## self-trapped-hole peroxide center with net charge +2 in amorphous Ga-Zn mixed oxide ([Ga]:[Zn] = 2:1), on atoms within a few Å of an O site at the VBM, initially bonded to Ga (1.85 Å), Zn (1.91 Å) and Zn (1.94 Å)
DD-PBE0 results
remark: a learned potential made the glass; not checked against measurements, and a related check on crystals missed; one site in one model
(2+/0) defect level below the bottom of the conduction band: 3.34 eV
(2+/0) defect level above the top of the valence band: 1.31 eV